Simulation summary

## gaseous WOCl4(py)⁻, doublet, anion of: tetrachlorooxo(pyridine)tungsten
ωB97X-D3(BJ) results
θ_Cl-W-O: 100 deg
θ_N-W-O: 180 deg